According to RPBE//r2SCAN+rVV10, the etch step (*Si)3SiBr + Br2(g) → (*Si)2SiBr2 + *SiBr (Br2 breaking the Si-Si back bond) on Si(111), with one H on each top Si atom (1.15 nm² cell) (remark: r2SCAN+rVV10 missed its lab check on barriers; a lower path may exist) has a ΔE‡ relative to the adsorbed reactants of 1.78 eV, a transition-state energy relative to the separated reactants of 1.86 eV, a reverse barrier from an intermediate of 0.15 eV and a largest energy rise from any state to a later one on the reaction profile (overall barrier) of 1.94 eV.
According to RPBE//r2SCAN+rVV10, the etch step (*O)3Si(OH) + HCl(g) + H2O(g) → (*O)3SiCl + H2O(g) + H2O(g) (HCl replacing OH, with H2O as the proton's relay) on α-cristobalite SiO2(101) with 4.9 single Si-OH groups per nm² (1.63 nm² supercell) (remark: r2SCAN+rVV10 missed its lab check on barriers; a higher saddle may lie on the way; the saddle covers only a later part of the step) has an intrinsic barrier from the adsorbed state of 1.26 eV, a transition-state energy relative to the separated reactants of 0.81 eV and a max_(i<j) (Ej − Ei) along the reaction path, including desorption of 1.26 eV.
At the HSE06-D3(BJ)//r2SCAN+rVV10 level, the etch step (*Ge)2(*SiH)GeH + H2O2(g) → (*Ge)(*SiH)GeH(OH) + *Ge(OH) (H2O2 breaking the Ge-Ge back bond) on Si0.5Ge0.5(100)-(2×1), with one H on each dimer atom (1.22 nm² supercell) (remark: r2SCAN+rVV10 missed its lab check on barriers; a higher saddle may lie on the way; a lower path may exist; a structure isn't fully relaxed; its electronic state is in doubt; one random arrangement of the alloy; other bonds change too; the etchant has already bound at the start; the saddle may be that of another motion) shows an energy barrier referenced to an intermediate of 4.20 eV and a transition-state energy relative to the separated reactants of 0.79 eV.
According to rev-vdW-DF2//r2SCAN+rVV10, the reaction MoO2Br* + H2 → MoHOBr(OH)* on N-bound MoO2Br fragment from the reaction of MoO2Br2 with surface N-H (byproduct HBr) on amorphous Si3N4 having 4.3 NH2 and 4.3 NH per nm² (surface cell area 1.16 nm²) (remark: not checked against measurements; a lower path may exist; its edge-sharing tetrahedra may be unusually reactive; one patch of a glass that a learned potential made; the precursor's own reaction is doubtful; the slab has a lower form) has a transition-state energy relative to the adsorbed state of 1.95 eV and a transition-state energy relative to the separated reactants of 1.84 eV.